Calculated properties

Q: What does r2SCAN on HSE06 geometries give for carbon incorporated on the nitrogen sublattice (C(N)) in h-BN (space group P63/mmc, No. 194) (at the measured lattice, charge 0, spin 1/2, about D3h symmetry, nucleus: B with 3 N at 1.45 Å, 3.32 Å from the atom with the most spin, mean of 2 alike)?
A: The nuclear quadrupole coupling constant of ¹¹B is 3.75 MHz and the Voronoi spin population of the atom is 0.004 electrons.